First-principles data

Within PBEsol, a neutral He interstitial defect (He<sub>i</sub>) in strontium borophosphate (SrBPO<sub>5</sub>) in P3<sub>1</sub>21 (24-site supercell, all Δμ = 0 relative to the elemental phases) is found to have a ΔE<sub>f</sub> of 0.86 eV.
The (100) surface of MgBeSn2As4 in I-4 (8.7 Å film) was studied in PBEsol, where its EA equals 4.00 eV.